At the DFT-HSE06 level, cubic AgSbO3 (Pn-3) shows a calculated band gap of 1.95 eV. When AgSbO3 (phase not stated) is measured, the band gap is 2.3 eV.
According to DFT-r2SCAN, cubic SrVO3 (Pm-3m) has a calculated band gap of 0.00 eV.
According to DFT-r2SCAN, the (103) orthorhombic RuIr2ZnGa2SnGe surface (Pnn2) has a surface energy of 1.41 J/m².
According to Boltzmann equation in r²SCAN, trigonal TlAg2RhO4 (P-31m) (temperature: 300, grain: 50) has a mean lattice thermal conductivity at 300 K by the Boltzmann equation in r2SCAN of 5.43 W/(m K), a lattice thermal conductivity in its worst direction at 300 K by the Boltzmann equation in r2SCAN of 4.24 W/(m K), a ratio of the best direction's lattice thermal conductivity to the worst's at 300 K by the Boltzmann equation in r2SCAN of 1.42, a mean width of the phonons, as a share of their frequency, at 300 K by the Boltzmann equation in r2SCAN of 2.29 %, a share of the lattice thermal conductivity that is tunnelling between modes at 300 K by the Boltzmann equation in r2SCAN of 4.61 % and a mean lattice thermal conductivity in r2SCAN at 300 K in grains of 50 nm of 3 W/(m K).
At the r²SCAN+U level, rhombohedral NaMoO2 (R-3m) shows a density of 5.35 g/cm³ and an energy above competing phases of -82 meV/atom.
According to optB86b-vdW, rhombohedral BiSiS3 (R-3) has a magnetic moment of 0.00 μB per atom.
According to r²SCAN+U+rVV10, monoclinic Cs2MnZrTa2O6F6 (C2/m) has a formation energy of -3.27 eV per atom.
According to DFT-r2SCAN, hexagonal Zr2NbC3 (P63/mmc) has an energy above competing phases of 45 meV/atom.
At the DFT-r2SCAN level, tetragonal PbPdO2 (I4/mmm) shows a bulk modulus of 85 GPa.
According to r²SCAN+rVV10, trigonal LiLuMg12Se13S (P3m1) has a density of 4.41 g/cm³, an energy above competing phases of 25 meV/atom and a cohesive energy of 3.88 eV/atom.
According to DFT-HSE06, orthorhombic Cs2WO4 (Pnma) has a calculated least direct gap of 6.40 eV and a calculated band gap with spin-orbit coupling of 6.40 eV.
According to DFT-HSE06, cubic BeS2 (Pa-3) has a volume of 14.0 Å³ per atom.
At the DFT-r2SCAN level, monoclinic Co2Sn5 (C2/c) shows a shear modulus of 32 GPa and a Young's modulus of 85 GPa.
At the DD-r²SCANH with spin-orbit coupling level, trigonal IrSiSe3 (P-31m) shows a calculated band gap of 1.66 eV.
According to DFT-r2SCAN, the (11-20) hexagonal YMgSi surface (P63/mmc) has a work function of 3.80 eV.
According to Meep, on r²SCAN, cubic ScZrFe4 (F-43m) has a wire-grid extinction ratio at 193 nm of 11.4 dB and a wire-grid transmittance at 193 nm of 27 %.
At the Boltzmann equation in r²SCAN, with Te's mass set to 137.4 level, IrPTe (P213) (temperature: 300, mass of: Te, mass: 137.4) shows a mean lattice thermal conductivity at 300 K by the Boltzmann equation in r2SCAN, with one element's mass changed of 37.10 W/(m K), a lattice thermal conductivity in its best direction at 300 K by the Boltzmann equation in r2SCAN, with one element's mass changed of 37.10 W/(m K), a lattice thermal conductivity in its worst direction at 300 K by the Boltzmann equation in r2SCAN, with one element's mass changed of 37.10 W/(m K), a ratio of the best direction's lattice thermal conductivity to the worst's at 300 K by the Boltzmann equation in r2SCAN, with one element's mass changed of 1.00, a mean lattice thermal conductivity with one isotope of each element at 300 K by the Boltzmann equation in r2SCAN, with one element's mass changed of 40.77 W/(m K) and a mean width of the phonons, as a share of their frequency, at 300 K by the Boltzmann equation in r2SCAN, with one element's mass changed of 0.19 %.
At the r²SCAN+U, with PBEsol+U's ε∞ level, orthorhombic Mn2Ti3GeO12 (Cmmm) shows a static dielectric constant of 43.0.
At the DFT-r2SCAN level, fcc Cu shows a shear modulus of 58 GPa and a Young's modulus of 155 GPa. Experiment gives it a shear modulus of 45 GPa (approximate) and a Young's modulus of 124 GPa (wire).
According to DFT-r2SCAN, TcOsGa2AlGe (C2) has a magnetic moment of 0.00 μB per atom.
At the DFT-r2SCAN level, orthorhombic ThSn2O6 (Pca21) shows a density of 8.04 g/cm³, an energy above competing phases of 40 meV/atom and a cohesive energy of 5.88 eV/atom.
According to DFT-r2SCAN, orthorhombic Ti2WSi6 (C222) has a calculated band gap of 0.00 eV.
According to DFT-HSE06, monoclinic KAlSn5 (C2) has a calculated band gap of 0.74 eV.
According to r²SCAN, at 300 K with vibrations, trigonal Li3Ag2F4 (P3m1) has a volume at 300 K with vibrations by r2SCAN of 12.02 Å³ per atom.